| crystal | space group | system | method | remark | result |
|---|---|---|---|---|---|
| K5NaP2 | P-6m2, #187 | gap: G0W0, wavelength: 589, thickness: 500 | r²SCAN+rVV10 | - | calculated Kane energy of the transition across the least direct gap 0.10 eV |
| CuMnO3 | P-1, #2 | - | r²SCAN | - | density 5.74 g/cm³; energy above competing phases 6 meV/atom; cohesive energy 4.63 eV/atom |
| Rb2NaGdCl6 | P21/c, #14 | - | r²SCAN+rVV10 | - | density 3.20 g/cm³; energy above competing phases 9 meV/atom; cohesive energy 3.97 eV/atom |
| K2TlCl3 | Immm, #71 | - | r²SCAN | - | electronic permittivity by r2SCAN 2.86 |
| LuCuMgS3 | Cmcm, #63 | - | HSEsol | - | calculated band gap 2.2 eV |
| Zr5SnSb3 | Cmcm, #63 | - | r²SCAN | - | formation energy -0.8 eV/atom |
| Ho3InO6 | R3, #146 | - | optB86b-vdW | 4f levels left out | calculated band gap 3.5 eV |
| cobalt hydroxide fluoride (Co(OH)F) | Pmn21, #31 | - | r²SCAN+rVV10 | - | magnetic moment 0.0 μB/atom |